CoPd<sub>2</sub>Se<sub>2</sub> [Ibam, no. 72] was studied in r2SCAN meta-GGA, where its largest on-site spin moment (sphere-integrated) equals 1.02 μ_B.

Within r2SCAN meta-GGA, LaRh<sub>2</sub>GeSb [P4/nmm, no. 129] is found to have a product of resistivity and electron mean free path along the least favourable axis of 58.2 ×10⁻¹⁶ Ω m².

Within r2SCAN meta-GGA, Zn<sub>3</sub>Mo<sub>2</sub>O<sub>9</sub> [P2<sub>1</sub>/m, no. 11] is found to have a b-axis hole mass m<sub>h</sub>,b of 1.2 m0, a hole effective mass along a of 3.5 m0 and a hole effective mass perpendicular to the ab plane of 25 m0.

Within r2SCAN+rVV10, PrAcS<sub>3</sub> [Pnma, no. 62] is found to have a ΔE(VB1–VB2) of 0.00 eV.

Within r2SCAN+U, YW2MoO8 [P2/c] is found to have an electron effective mass along b of 2.7 m0 and an effective electron mass at 27° to the [101] direction of 4.3 m0.

Within r2SCAN+U, LiNiPdO<sub>4</sub> [Imma, no. 74] is found to have a local magnetic moment on Ni of 1.01 μ_B.

Ba<sub>2</sub>Cu<sub>2</sub>Al [Immm, no. 71] was studied in r2SCAN meta-GGA, where its avg. Bader vol. (Ba) equals 30.9 Å3, its avg. Bader vol. (Cu) equals 28.0 Å3 and its avg. Bader vol. (Al) equals 23.6 Å3.

Within r2SCAN meta-GGA, ScZrCo<sub>2</sub> [P4/mmm, no. 123] is found to have a bulk modulus of 121 GPa.

Ir3PtCu2B3 [Amm2] was studied in r2SCAN meta-GGA, where its elastic constant C<sub>11</sub> equals 478 GPa, its elastic constant C<sub>12</sub> equals 197 GPa, its elastic constant C<sub>13</sub> equals 185 GPa, its elastic constant C<sub>22</sub> equals 388 GPa, its elastic constant C<sub>23</sub> equals 208 GPa and its elastic constant C<sub>33</sub> equals 298 GPa.

K<sub>2</sub>Hf(PO<sub>4</sub>)<sub>2</sub> [P-3, no. 147] was studied in r2SCAN meta-GGA, where its elastic constant C<sub>15</sub> equals 0.6 GPa.

BaPt<sub>2</sub>B [Ima2, no. 46] was studied in r2SCAN meta-GGA, where its barium 5d density of states at the Fermi energy per eV per barium atom equals 0.40, its platinum 5d density of states at the Fermi energy per eV per platinum atom equals 0.25 and its boron 2p density of states at the Fermi energy per eV per boron atom equals 0.50.

monoclinic LiV<sub>2</sub>(PO<sub>4</sub>)<sub>3</sub> was studied in HSE06 hybrid DFT, where its magnitude of the largest V magnetic moment within atomic spheres equals 0.80 μ_B.